Simulation summary

Formula & Space group & Case & Theory & Average outward displacement of the defect's nearest neighbors [Å] & max. displacement of host atoms [Å] \\
\hline
L10 PdCd & - & Cd_Pd^0 center, 32-atom simulation cell & r2SCAN & 0.029 & 0.076 \\
Ca2Cu3Ga & P63/mmc & neutral Ca vacancy, 36-atom cell & r2SCAN & -0.023 & 0.639 \\
tetragonal CaLaRh2 & #123 & V_Rh^0 center, 32-atom simulation cell & r2SCAN & -0.002 & 0.072 \\
rhombohedral Zr2WTi2C5 & #160 & V_C^0 center (next to 3 Ti and 3 Zr), 40-atom simulation cell & r2SCAN & 0.078 & 0.109 \\